{"formula": "lead(II) zirconate", "sg": "Pba2", "xc": "r2SCAN with spin–orbit coupling", "spin splitting of the valence band [meV]": 3, "conduction-electron spin splitting [meV]": 0.00, "SOC-induced spin-splitting parameter α (conduction band) [eV Å]": 0.20}